Crystal; Symmetry; Functional; Result
Cu2NbAs2; P-3m1; hybrid DFT (HSE06); calculated VBM–CBM gap 0.0 eV
La2AgCu3; Pmm2; DFT (r2SCAN); "density 7.336 g/cm³; average distance from each atom to its closest neighbor 2.711 angstrom; unit-cell parameter a 3.847 angstrom; unit-cell edge length b 4.384 angstrom; c-axis lattice parameter 7.735 angstrom; mean bond length between the Ag site and its 3 nearest neighbours 2.624 angstrom"